Compound  Case  Method  Remark  Stable charge state at the VBM of Si0.5Ge0.5 [e]  Stable charge state for the Fermi level at the Si0.5Ge0.5 conduction band minimum [e]
interstitial H near the interface of SiO2 on Si0.5Ge0.5(001) strained to Si  1.8 Å into the amorphous SiO2 from interface 1, bonded to 1 Si at charge +1, bonded to 1 Si at charge -1  HSE06  one site in one model; shallow levels aren't counted  0.00  -1
interstitial H near the Si0.5Ge0.5/Si(001) interface, with the Si0.5Ge0.5 pseudomorphic  4.1 Å into the Si from interface 1, bonded to 2 Si at charge +1, bonded to 1 Si at charge -1  HISS  one site in one model; shallow levels aren't counted  1  -1
hydrogen interstitial (H_i) in the vicinity of the interface between HfO2/SiO2 and Si0.5Ge0.5(001) coherently strained to silicon  6.7 Å into the Si0.5Ge0.5 from interface 1, the upper (001) face of Si0.5Ge0.5 against SiO2, bonded to 1 Ge + 1 Si at charge +1, bonded to 1 Si at charge -1  HSE06  one site in one model; shallow levels aren't counted; includes a wider rearrangement of the stack; its depth differs with its charge  1  -1